r²SCAN run on PRh₂SiYb (I4mm) finished: width of the energy range where the principal components of Re ε differ in sign = 0.00 eV, average interband contribution to Im(ε) in the 800–2500 nm range = 37
r²SCAN run on Sc3Pd2Zn9 (Immm) finished: width of the energy range where the principal components of Re ε differ in sign = 0.00 eV, average interband contribution to Im(ε) in the 800–2500 nm range = 48
r²SCAN run on Pd3GeBi2 (Cmc21) finished: width of the energy range where the principal components of Re ε differ in sign = 0.00 eV, average interband contribution to Im(ε) in the 800–2500 nm range = 56
r²SCAN run on AuPt₈Sr₃ (R3m) finished: width of the energy range where the principal components of Re ε differ in sign = 0.00 eV, average interband contribution to Im(ε) in the 800–2500 nm range = 34
r²SCAN run on Mg3Cu2 (P4/mbm) finished: width of the energy range where the principal components of Re ε differ in sign = 0.00 eV, average interband contribution to Im(ε) in the 800–2500 nm range = 67
r²SCAN run on AlRuY (Pnma) finished: width of the energy range where the principal components of Re ε differ in sign = 0.00 eV, average interband contribution to Im(ε) in the 800–2500 nm range = 45
r²SCAN run on GeLaPt₃ (P4mm) finished: width of the energy range where the principal components of Re ε differ in sign = 0.00 eV, average interband contribution to Im(ε) in the 800–2500 nm range = 33
r²SCAN run on Mg₂RhSc (Cmcm) finished: width of the energy range where the principal components of Re ε differ in sign = 0.00 eV, average interband contribution to Im(ε) in the 800–2500 nm range = 35
r²SCAN run on ZrCoAl (Pnma) finished: width of the energy range where the principal components of Re ε differ in sign = 0.00 eV, average interband contribution to Im(ε) in the 800–2500 nm range = 46
r²SCAN run on Co₂Ga₂La (I4/mmm) finished: width of the energy range where the principal components of Re ε differ in sign = 0.00 eV, average interband contribution to Im(ε) in the 800–2500 nm range = 34
r²SCAN run on AuGa₂Li₃ (I4₁/amd) finished: width of the energy range where the principal components of Re ε differ in sign = 0.00 eV, average interband contribution to Im(ε) in the 800–2500 nm range = 29
r²SCAN run on Pd₂Sc₂Si (C2/c) finished: width of the energy range where the principal components of Re ε differ in sign = 0.00 eV, average interband contribution to Im(ε) in the 800–2500 nm range = 39